Compound	System	Functional	Remark	Result
amorphous GaZnO_x (Ga/Zn = 1/1)	Zn atom (with a share of the trapped electrons; neighbours O at 1.99 and 2.01 Å; nearest metal Ga at 2.41 Å; 2.21 Å from the defect) at an O vacancy holding one H (charge -1; as H on metal; the missing O was bonded to 2 Ga and 2 Zn; nearest metals Zn at 1.9 Å, Ga at 2.1 Å, Ga at 2.1 Å, Zn at 2.2 Å and Zn at 3.2 Å)	HSE06 on r2SCAN geometries	such values missed their lab check; a learned potential made the glass; metals trap two of the electrons, and in HSE06 such forms are almost never as stable as charge +1	⁶⁷Zn NMR quadrupolar coupling parameter C_Q 46.4 MHz; electric field gradient asymmetry parameter 0.50
gas-phase RhOCl2 fragmenting into RhCl2 and atomic oxygen	-	ωB97M-V//ωB97X-D3(BJ)	not checked against measurements; unsure, as CCSD(T) disagrees	bond dissociation energy at 0 K 3.12 eV
initially bare wurtzite ZnO(10-10), after replacing 0.7 O per nm² by S	1.34 nm² cell	r2SCAN+rVV10	-	E<sub>HOMO</sub> of the slab (vs. vacuum level) -5.93 eV; LUMO level of the slab relative to vacuum -4.75 eV
amorphous phase of InGaZnO<sub>4</sub> (270 K/ps quench)	O atom (bonded to 2 In, 1 Ga and 1 Zn at 1.88 to 2.21 Å), defect-free, quenched sample 8	r2SCAN with semicore states	such values missed their lab check; a learned potential made the glass	¹⁷O quadrupole coupling constant (C_Q) -3.31 MHz